Calculated properties

- amorphous InGaZnO_x (In/Ga/Zn molar ratio 3/1/1), In atom (neighbours O at 2.07, 2.08, 2.09 and 2.33 Å; nearest metal Ga at 2.94 Å; 2.96 Å from the defect) at an O vacancy holding one H (charge 0; as H on metal; the missing O was bonded to 1 In and 3 Zn; nearest metals Zn at 2.0 Å, Zn at 2.0 Å, In at 2.2 Å, Zn at 2.8 Å and In at 3.0 Å): r²SCAN (remark: not checked against measurements; a learned potential made the glass; it may ionize in a larger cell; this method's Ga and In couplings were 30 to 70% too small in two measured radicals; the isotropic part lacks core polarization; this form is never the stable one in HSE06) ¹¹⁵In hyperfine tensor average (A_xx + A_yy + A_zz)/3 2212 MHz, ¹¹⁵In HFCC (smallest-magnitude principal component) 2166 MHz, ¹¹⁵In A-tensor principal value (middle by absolute value) 2171 MHz, ¹¹⁵In A-tensor principal value (largest by absolute value) 2300 MHz
- a-InGaZnO₄, In atom (neighbours O at 2.09, 2.11, 2.12, 2.25 and 2.28 Å; nearest metal Zn at 3.06 Å; 4.1 Å from the defect) at an O vacancy holding one H (charge 0; as H on metal; the missing O was bonded to 1 In, 1 Ga and 2 Zn; nearest metals Ga at 2.0 Å, Zn at 2.2 Å, In at 2.3 Å, Zn at 2.4 Å and In at 3.5 Å): r²SCAN (remark: not checked against measurements; a learned potential made the glass; it may ionize in a larger cell; this method's Ga and In couplings were 30 to 70% too small in two measured radicals; the isotropic part lacks core polarization; this form is never the stable one in HSE06) ¹¹⁵In hyperfine tensor average (A_xx + A_yy + A_zz)/3 219 MHz, ¹¹⁵In HFCC (smallest-magnitude principal component) 215 MHz, ¹¹⁵In A-tensor principal value (middle by absolute value) 216 MHz, ¹¹⁵In A-tensor principal value (largest by absolute value) 226 MHz
- amorphous In-Ga-O with In:Ga = 1:5, metal with the most spin at an O vacancy (charge +1): LAK on r2SCAN geometries (remark: not checked against measurements; a learned potential made the glass; the isotropic part lacks core polarization; such forms are almost never the stable ones; some sites may ionize in a larger cell) ¹¹⁵In A_iso, averaged over the 5 sites where that atom is In 3629 MHz, isotropic hyperfine coupling constant (hfcc) of indium-115, minimum for the 5 sites in which that atom is indium 1850 MHz, isotropic hyperfine coupling constant (hfcc) of indium-115, maximum for the 5 sites in which that atom is indium 6928 MHz, 1σ spread of ¹¹⁵In A_iso over 5 sites where that metal is In 1966 MHz
- amorphous In-Ga-Zn oxide (In:Ga:Zn = 2:3:1), In atom (neighbours O at 2.09, 2.16 and 2.17 Å; nearest metal Zn at 3.15 Å; 2.15 Å from the defect) with the most spin in its sphere at an O vacancy with one H 3.0 Å away (charge 0; as H on metal; the missing O was bonded to 2 Ga and 1 Zn; the metals nearest to the vacant site are Zn at 2.1 Å, In at 2.1 Å, In at 2.5 Å, Ga at 3.2 Å and Ga at 3.6 Å): r²SCAN (remark: not checked against measurements; a learned potential made the glass; this method's Ga and In couplings were 30 to 70% too small in two measured radicals; the isotropic part lacks core polarization; this form is never the stable one in HSE06) ¹¹⁵In hyperfine tensor average (A_xx + A_yy + A_zz)/3 5739 MHz, ¹¹⁵In HFCC (smallest-magnitude principal component) 5656 MHz, ¹¹⁵In A-tensor principal value (middle by absolute value) 5663 MHz, ¹¹⁵In A-tensor principal value (largest by absolute value) 5899 MHz
- amorphous In-Ga-O with In:Ga = 3:1, In atom (neighbours O at 2.08, 2.09, 2.10, 2.14 and 2.20 Å; nearest metal In at 3.16 Å; 4.67 Å from the defect) at an O vacancy (charge +1; the missing O was bonded to 2 In and 1 Ga; nearest metals Ga at 1.7 Å, In at 2.3 Å, In at 2.4 Å, In at 3.1 Å and Ga at 3.5 Å): r²SCAN (remark: not checked against measurements; a learned potential made the glass; this method's Ga and In couplings were 30 to 70% too small in two measured radicals; the isotropic part lacks core polarization; this form is never the stable one in HSE06) ¹¹⁵In hyperfine tensor average (A_xx + A_yy + A_zz)/3 55.2 MHz, ¹¹⁵In HFCC (smallest-magnitude principal component) 52.9 MHz, ¹¹⁵In A-tensor principal value (middle by absolute value) 53.3 MHz, ¹¹⁵In A-tensor principal value (largest by absolute value) 59.5 MHz
- amorphous InGaZnO_x (In/Ga/Zn molar ratio 1/4/1), metal with the most spin at an O vacancy holding one H (charge 0; with one electron trapped on metals): HSE06 on r2SCAN geometries (remark: not checked against measurements; a learned potential made the glass; this method's Ga and In couplings were 30 to 70% too small in two measured radicals; the isotropic part lacks core polarization; such forms are almost never the stable ones; most sites may ionize in a larger cell; some sites aren't minima in HSE06) ¹¹⁵In A_iso, averaged over the 4 sites where that atom is In 6531 MHz, isotropic hyperfine coupling constant (hfcc) of indium-115, minimum for the 4 sites in which that atom is indium 5268 MHz, isotropic hyperfine coupling constant (hfcc) of indium-115, maximum for the 4 sites in which that atom is indium 7671 MHz, 1σ spread of ¹¹⁵In A_iso over 4 sites where that metal is In 991 MHz
- amorphous InGaZnO_x (In/Ga/Zn molar ratio 1/1/4), In atom (neighbours O at 2.10, 2.11, 2.12, 2.18 and 2.19 Å; nearest metal Zn at 3.03 Å; 5.19 Å from the defect) at an O vacancy with one H 2.5 Å away (charge 0; as H on metal; the missing O was bonded to 1 In, 1 Ga and 2 Zn; the metals nearest to the vacant site are Ga at 1.8 Å, Zn at 2.1 Å, In at 2.4 Å, Zn at 2.5 Å and Ga at 3.3 Å): LAK on r2SCAN geometries (remark: not checked against measurements; a learned potential made the glass; the isotropic part lacks core polarization; this form is never the stable one in HSE06) ¹¹⁵In hyperfine tensor average (A_xx + A_yy + A_zz)/3 36.9 MHz, ¹¹⁵In HFCC (smallest-magnitude principal component) 35.5 MHz, ¹¹⁵In A-tensor principal value (middle by absolute value) 35.7 MHz, ¹¹⁵In A-tensor principal value (largest by absolute value) 39.5 MHz
- amorphous InGaZnO_x (In/Ga/Zn molar ratio 1/1/2), In atom (neighbours O at 2.02, 2.03, 2.09 and 2.13 Å; nearest metal Zn at 3.19 Å; 5.48 Å from the defect) at an O vacancy with one H 3.4 Å away (charge 0; as H on metal; the missing O was bonded to 1 Ga and 3 Zn; the metals nearest to the vacant site are Zn at 1.8 Å, Ga at 1.8 Å, Zn at 2.9 Å, Zn at 3.4 Å and Zn at 3.4 Å): LAK on r2SCAN geometries (remark: not checked against measurements; a learned potential made the glass; the isotropic part lacks core polarization; this form is never the stable one in HSE06) ¹¹⁵In hyperfine tensor average (A_xx + A_yy + A_zz)/3 38.4 MHz, ¹¹⁵In HFCC (smallest-magnitude principal component) 36.4 MHz, ¹¹⁵In A-tensor principal value (middle by absolute value) 36.7 MHz, ¹¹⁵In A-tensor principal value (largest by absolute value) 42.1 MHz
- amorphous In-Ga oxide (In:Ga = 1:2), In atom (neighbours O at 2.10, 2.11, 2.12, 2.13, 2.21 and 2.40 Å; nearest metal Ga at 3.13 Å; 4.81 Å from the defect) at an O vacancy (charge +1; the missing O was bonded to 1 In and 2 Ga; nearest metals Ga at 1.6 Å, In at 1.8 Å, Ga at 2.6 Å, Ga at 3.3 Å and In at 3.4 Å): HSE06 on r2SCAN geometries (remark: not checked against measurements; a learned potential made the glass; this method's Ga and In couplings were 30 to 70% too small in two measured radicals; the isotropic part lacks core polarization; this form is never the stable one in HSE06) ¹¹⁵In hyperfine tensor average (A_xx + A_yy + A_zz)/3 56.0 MHz, ¹¹⁵In HFCC (smallest-magnitude principal component) 52.9 MHz, ¹¹⁵In A-tensor principal value (middle by absolute value) 53.3 MHz, ¹¹⁵In A-tensor principal value (largest by absolute value) 61.7 MHz
- amorphous In-Zn-O with In:Zn = 2:1, In atom (neighbours O at 1.99, 2.07 and 2.10 Å; nearest metal In at 2.99 Å; 2.8 Å from the defect) at an O vacancy holding one H (charge 0; as H on metal; the missing O was bonded to 3 In; nearest metals In at 2.1 Å, In at 2.2 Å, In at 2.8 Å, In at 2.9 Å and In at 3.5 Å): r²SCAN (remark: not checked against measurements; a learned potential made the glass; the structure isn't a minimum in HSE06; this method's Ga and In couplings were 30 to 70% too small in two measured radicals; the isotropic part lacks core polarization; this form is never the stable one in HSE06) ¹¹⁵In hyperfine tensor average (A_xx + A_yy + A_zz)/3 1668 MHz, ¹¹⁵In HFCC (smallest-magnitude principal component) 1600 MHz, ¹¹⁵In A-tensor principal value (middle by absolute value) 1604 MHz, ¹¹⁵In A-tensor principal value (largest by absolute value) 1799 MHz
- amorphous InGaZnO_x (In/Ga/Zn molar ratio 2/1/3), In atom (neighbours O at 2.12, 2.17, 2.17, 2.23, 2.32 and 2.53 Å; nearest metal In at 3.26 Å; 5.07 Å from the defect) at an O vacancy holding one H (charge 0; as H on metal; the missing O was bonded to 1 In and 2 Zn; nearest metals Zn at 1.9 Å, In at 2.2 Å, Zn at 2.2 Å, In at 2.8 Å and Zn at 3.1 Å): LAK on r2SCAN geometries (remark: not checked against measurements; a learned potential made the glass; it may ionize in a larger cell; the isotropic part lacks core polarization; this form is never the stable one in HSE06) ¹¹⁵In hyperfine tensor average (A_xx + A_yy + A_zz)/3 61.0 MHz, ¹¹⁵In HFCC (smallest-magnitude principal component) 60.0 MHz, ¹¹⁵In A-tensor principal value (middle by absolute value) 60.0 MHz, ¹¹⁵In A-tensor principal value (largest by absolute value) 62.0 MHz
- amorphous InGaZnO_x (In/Ga/Zn molar ratio 4/1/1), In atom (neighbours O at 2.13, 2.14, 2.14, 2.17 and 2.21 Å; nearest metal In at 3.00 Å; 2.62 Å from the defect) at an O vacancy holding one H (charge 0; as H on metal; the missing O was bonded to 3 In; nearest metals Ga at 2.0 Å, In at 2.3 Å, In at 2.3 Å, In at 2.6 Å and In at 3.7 Å): r²SCAN (remark: not checked against measurements; a learned potential made the glass; the structure isn't a minimum in HSE06; it may ionize in a larger cell; this method's Ga and In couplings were 30 to 70% too small in two measured radicals; the isotropic part lacks core polarization; this form is never the stable one in HSE06) ¹¹⁵In hyperfine tensor average (A_xx + A_yy + A_zz)/3 112 MHz, ¹¹⁵In HFCC (smallest-magnitude principal component) 102 MHz, ¹¹⁵In A-tensor principal value (middle by absolute value) 102 MHz, ¹¹⁵In A-tensor principal value (largest by absolute value) 131 MHz
- amorphous InGaZnO_x (In/Ga/Zn molar ratio 3/2/1), In atom (neighbours O at 2.10, 2.13, 2.17, 2.21, 2.24 and 2.53 Å; nearest metal Ga at 3.02 Å; 5.0 Å from the defect) at an O vacancy with one H 3.4 Å away (charge 0; as H on metal; the missing O was bonded to 2 In and 2 Ga; the metals nearest to the vacant site are Ga at 1.9 Å, In at 2.0 Å, Zn at 2.2 Å, Ga at 2.9 Å and Zn at 3.7 Å): r²SCAN (remark: not checked against measurements; a learned potential made the glass; this method's Ga and In couplings were 30 to 70% too small in two measured radicals; the isotropic part lacks core polarization; this form is never the stable one in HSE06) ¹¹⁵In hyperfine tensor average (A_xx + A_yy + A_zz)/3 93.9 MHz, ¹¹⁵In HFCC (smallest-magnitude principal component) 92.3 MHz, ¹¹⁵In A-tensor principal value (middle by absolute value) 92.5 MHz, ¹¹⁵In A-tensor principal value (largest by absolute value) 96.9 MHz